First-principles data

crystal & space group & system & functional & work function [eV] \\
\hline
WTiGe$_{2}$Si$_{2}$ & C2, #5 & (100) face, 8.3 Å thick & DFT (PBE) & 4.4 \\